At the r2SCAN+rVV10 level, a free-standing (111) slab of polar orthorhombic (Pca21) Hf0.5Zr0.5O2 with 5 cation layers (spontaneous polarization along c, Hf/Zr/Hf/Zr plane sequence, 4 H2O/45 Å² adsorbed on each face, 1 H⁺/45 Å² shifted from the + face to the − face) (remark: not checked against measurements) shows a spacing between cation layers 1 and 2 (counted from the polarization's positive face) of 2.933 Å, a spacing between cation layers 2 and 3 (counted from the polarization's positive face) of 2.940 Å, a spacing between cation layers 3 and 4 (counted from the polarization's positive face) of 2.945 Å and a spacing between cation layers 4 and 5 (counted from the polarization's positive face) of 2.939 Å. At the r2SCAN+rVV10 level, a free-standing (011) slab of polar orthorhombic (Pca21) HfO2 with 8 cation layers (polar direction c, strained +3% along both in-plane directions, compensating ions added per 39 Å² cell: 1 OH⁻ on the positive side, 1 H⁺ on the negative side) (remark: not checked against measurements) shows a spacing between cation layers 1 and 2 (counted from the polarization's positive face) of 1.322 Å, a spacing between cation layers 2 and 3 (counted from the polarization's positive face) of 1.949 Å, a spacing between cation layers 3 and 4 (counted from the polarization's positive face) of 1.663 Å, a spacing between cation layers 4 and 5 (counted from the polarization's positive face) of 1.806 Å, a spacing between cation layers 5 and 6 (counted from the polarization's positive face) of 1.669 Å and a spacing between cation layers 6 and 7 (counted from the polarization's positive face) of 1.862 Å. According to r2SCAN+rVV10, an isolated slab with 8 metal-atom layers built from bulk P21/c ZrO2 in the (111) orientation (surface loading of 4 H2O for every 49 Å² of each face) (remark: not checked against measurements) has a spacing between cation layers 1 and 2 (counted from the surface, mean of both faces) of 2.844 Å, a spacing between cation layers 2 and 3 (counted from the surface, mean of both faces) of 2.843 Å, a spacing between cation layers 3 and 4 (counted from the surface, mean of both faces) of 2.840 Å and a spacing between cation layers 4 and 5 (counted from the surface, mean of both faces) of 2.841 Å.